First-principles data

Crystal	Symmetry	System	Method	Remark	Result
Ni₂PdMoGe₂	P4mm	-	optB88-vdW	doubtful: the average over energy may be far from the value at the Fermi level itself, and can even change the other way	density of states within about 0.4 eV of the Fermi energy 0.789 states/eV per atom
Cd₂Pd₃Ni₃	P6̄m2	1 + 1 superlattice	HSE06	-	density of states within about 0.4 eV of the Fermi energy 0.235 states/eV per atom; spin polarization P close to the Fermi level -6.15 %; highest spin magnetic moment among all atomic sites 0.994 μ_B
Ti₂SiGe	Pmc2₁	1 + 1 superlattice	MGGAC	-	density of states within about 0.4 eV of the Fermi energy 0.375 states/eV per atom
Al₃Ni₂CoRu₂	R3m	-	HISS	-	density of states within about 0.4 eV of the Fermi energy 0.288 states/eV per atom; spin polarization P close to the Fermi level -15.66 %; highest spin magnetic moment among all atomic sites 2.265 μ_B
MgSr₂Ba	P4mm	-	r²SCAN	-	density of states within about 0.4 eV of the Fermi energy 1.121 states/eV per atom; arithmetic mean of the Voigt and Reuss shear moduli 8.87 GPa; Young's modulus (Voigt–Reuss–Hill average) 21.85 GPa; C11 24.86 GPa; C12 5.28 GPa; C13 10.81 GPa
AgHf	P4/nmm	-	r²SCAN	-	density of states within about 0.4 eV of the Fermi energy 0.484 states/eV per atom
RhAuCd4	P4/mmm	-	PBEsol	-	density of states within about 0.4 eV of the Fermi energy 0.353 states/eV per atom; ω_max(Γ) of the simulation cell 187.5 cm⁻¹
MoGd₂O₂	I4/mmm	-	r²SCAN	-	density of states within about 0.4 eV of the Fermi energy 0.322 states/eV per atom; spin polarization P close to the Fermi level -39.83 %; highest spin magnetic moment among all atomic sites 6.779 μ_B
GaCo₂Ge	Fm3̄m	-	WC	-	density of states within about 0.4 eV of the Fermi energy 0.525 states/eV per atom; spin polarization P close to the Fermi level 11.71 %; highest spin magnetic moment among all atomic sites 0.630 μ_B
L12 Ni₃Ge	-	-	PBEsol	-	density of states within about 0.4 eV of the Fermi energy 0.677 states/eV per atom
AuAgPt₆	P4/mmm	2 + 2 superlattice	r²SCAN	-	density of states within about 0.4 eV of the Fermi energy 0.895 states/eV per atom
AuMg₂Sr	Cmcm	-	PBEsol	-	density of states within about 0.4 eV of the Fermi energy 0.539 states/eV per atom
Pd₃Se	Cmcm	-	HISS	-	density of states within about 0.4 eV of the Fermi energy 0.243 states/eV per atom
ZrHfGe₂Se₈	I4̄	-	PBEsol	-	density of states within about 0.4 eV of the Fermi energy 0.283 states/eV per atom
Sn₂Mo₃V₃	R32	1 + 1 superlattice	r²SCAN	-	density of states within about 0.4 eV of the Fermi energy 0.534 states/eV per atom
Pd₂Ag₄SrBa	C2/m	2 + 2 superlattice	vdW-DF2	doubtful: differences from other cells or methods may come from unequal k-meshes, smearings or other settings	density of states within about 0.4 eV of the Fermi energy 0.353 states/eV per atom